Simulation summary

According to DFT-HSE06, the BiCaBa2O6(11-20) surface (space group R-3, No. 148) (9.2-Å-thick slab) has a density of states within about 0.2 eV of the Fermi level of 0.568 states/eV per atom. At the HISS level, the (010) surface of Au6In2Sn (space group C2/m) (8.0 Å film) (remark: doubtful) shows a density of states within about 0.2 eV of the Fermi level of 0.267 states/eV per atom. According to DFT-PBEsol, ordered Mg0.8Zn0.2Ag (space group P4/mmm, No. 123) has a density of states within about 0.2 eV of the Fermi level of 0.258 states/eV per atom. At the DFT-PBEsol level, a (110) slab of Cu2PdSc2 (slab thickness of about 12 Å, indexed in the ordered cell, Cu atoms nearest the surface replaced with Ni) shows a density of states within about 0.2 eV of the Fermi level of 0.548 states/eV per atom. According to HSE12s, the InAg4(10-11) surface (space group R-3m, No. 166) (7.7-Å-thick slab) has a density of states within about 0.2 eV of the Fermi level of 0.300 states/eV per atom. At the DFT-HSE06 level, the Mo3Ta2(0001) surface (space group R-3m, No. 166) (4.6-Å-thick slab) shows a density of states within about 0.2 eV of the Fermi level of 0.780 states/eV per atom. According to r2SCAN+SOC, AlPd2Y2 (space group P4/mbm, No. 127) has a density of states within about 0.2 eV of the Fermi level of 0.556 states/eV per atom. According to DFT-HSE06, a (001) slab of RuY3Ba (slab thickness of about 13 Å, indexed in the ordered cell, Ba atoms nearest the surface replaced with La) has a density of states within about 0.2 eV of the Fermi level of 0.650 states/eV per atom, a spin polarisation near the Fermi level of 31.71 % and a largest spin moment on one atom of 0.699 μB. At the DFT (LDA) level, InAg2Y3 (space group P4/mmm, No. 123) shows a density of states within about 0.2 eV of the Fermi level of 0.761 states/eV per atom. According to DFT-PBEsol, InCu2LaGe (space group P4/nmm, No. 129) has a density of states within about 0.2 eV of the Fermi level of 0.412 states/eV per atom, a shear modulus (Hill average) of 50.71 GPa, a Young's modulus (Hill average) of 129.3 GPa, an elastic constant C11 of 166.9 GPa, an elastic constant C12 of 45.08 GPa and an elastic constant C13 of 75.89 GPa. At the DFT-PBEsol level, the RuTiZr2N4(010) surface (space group P2_1/m, No. 11) (8.0-Å-thick slab) shows a density of states within about 0.2 eV of the Fermi level of 0.361 states/eV per atom. According to DFT-HSE06, the (110) surface of C54 TiSi2 (space group Fddd) (8.2 Å film) has a density of states within about 0.2 eV of the Fermi level of 0.426 states/eV per atom. At the DFT-HSE06 level, the ZnRhSr2(11-20) surface (space group R3m, No. 160) (8.6-Å-thick slab) (remark: doubtful) shows a density of states within about 0.2 eV of the Fermi level of 0.466 states/eV per atom. According to DFT-PBEsol, the W2Sc2C3(001) surface (space group C2/m, No. 12) (10.3-Å-thick slab) has a density of states within about 0.2 eV of the Fermi level of 0.618 states/eV per atom. According to DFT-r2SCAN, the ordered Ba0.5Sr0.5Al(110) surface (space group Cmcm, No. 63) (8.8-Å-thick slab) has a density of states within about 0.2 eV of the Fermi level of 1.078 states/eV per atom. According to MS-B86bl, Cu2Y2O5 (space group C2/m, No. 12) has a density of states within about 0.2 eV of the Fermi level of 0.287 states/eV per atom. At the DFT-PBEsol level, the PdNb8(001) surface (space group Fmmm, No. 69) (20.6-Å-thick slab) shows a density of states within about 0.2 eV of the Fermi level of 1.042 states/eV per atom. At the MVS level, the (010) surface of BaPtAuBiSb (space group P21/m) (9.6 Å film) shows a density of states within about 0.2 eV of the Fermi level of 0.356 states/eV per atom. According to HSE12s, a (001) slab of Sc2Y3 (~8 Å thick ({11-21} of the parent hexagonal lattice)) has a density of states within about 0.2 eV of the Fermi level of 1.516 states/eV per atom. At the DFT-HSE06 level, the InZr4C2S(11-20) surface (space group P-6m2, No. 187) (5.0-Å-thick slab) shows a density of states within about 0.2 eV of the Fermi level of 0.517 states/eV per atom. At the DFT-PBEsol level, a (101) film of Zr4GaSi (about 8 Å thick (on the ordered crystal's own axes), with Cd for the outermost Ga) shows a density of states within about 0.2 eV of the Fermi level of 1.053 states/eV per atom. According to SCAN+rVV10, Ca2Bi3 (space group C2/m) has a density of states within about 0.2 eV of the Fermi level of 0.461 states/eV per atom. According to DFT-HSE06, a (10-11) film of Ta7Cr6 (about 8 Å thick, with W for the outermost Cr) has a density of states within about 0.2 eV of the Fermi level of 0.734 states/eV per atom. At the vdW-DF-cx level, the InFe2Hf3(110) surface (space group P4/mmm, No. 123) (12.9-Å-thick slab) shows a density of states within about 0.2 eV of the Fermi level of 0.749 states/eV per atom.